{"compound": "BiSc3Se2Te3S", "system": "sheet", "method": "PBE+SOC", "remark": "doubtful: it includes the strain energy of another functional's geometry", "E_f [eV atom⁻¹]": -1.15}
{"compound": "ordered In0.5Ga0.5Se", "space_group": "R3m, no. 160", "system": "two-dimensional crystal, 1 layer thick", "method": "PBE+D3(BJ)", "remark": "doubtful", "electron affinity [eV]": 4.45}
{"compound": "2H-WSSe", "system": "two-dimensional crystal, 3L", "method": "r2SCAN+rVV10", "harmonic average of the effective mass of holes over crystal directions [m_0]": 0.959}
{"compound": "GaAlN2", "space_group": "P3m1", "system": "(11-20) surface, 9.4 Å film", "method": "PET-OMAD-S (machine-learned potential)", "E_surf [J/m²]": 2.08}
{"compound": "ordered InAs0.5Sb0.5", "space_group": "P3m1, no. 156", "system": "(11-20) face, film 6.7 angstroms in thickness", "method": "HSE06", "electron affinity [eV]": 4.06}
{"compound": "Ga3AlAsP2Sb", "space_group": "Aem2", "system": "Hg substituting for Al, 1 in 4", "method": "PBEsol", "remark": "doubtful", "ΔE_sub [eV]": 1.45}
{"compound": "BeLiAs", "space_group": "P4/nmm, no. 129", "system": "(100) face, film 11.3 angstroms in thickness", "method": "SCAN", "remark": "doubtful: it includes the strain energy of another functional's geometry", "E_surf [J/m²]": 0.65}
{"compound": "Sn4CuAu3", "space_group": "C2/m, no. 12", "method": "PBEsol", "E_f [eV atom⁻¹]": -0.19}
{"compound": "rock salt HfC", "method": "r2SCAN", "remark": "doubtful: it includes the strain energy of another functional's geometry", "E_f [eV atom⁻¹]": -1.18, "measured": "formation enthalpy -208 kJ/mol, or -1.08 eV/atom (fcc metal sublattice, 298 K)"}
{"compound": "LiAgF4", "space_group": "P21/c", "system": "(001) surface, 4.0 Å film", "method": "HSE06@PBE", "computed smallest valence-to-conduction band gap at the same k-point [eV]": 3.755}
{"compound": "Cd3ZnSeSTe2", "space_group": "Cm", "method": "PBEsol", "me* [m_0]": 0.06}
{"compound": "MoW3S6Se2", "space_group": "Cm, no. 8", "system": "two-dimensional crystal, 2L", "method": "LDA", "remark": "doubtful", "ionization potential (IP) [eV]": 5.72}